First-principles data

Crystal; Space group; Functional; Computed band gap [eV]
ZrTaCN; R3m; r2SCAN meta-GGA; 0.0